| formula | symmetry | method | net spin moment [μB/atom] |
|---|---|---|---|
| Ni14O13F2 | Immm | r2SCAN+U+rVV10 | 0.00 |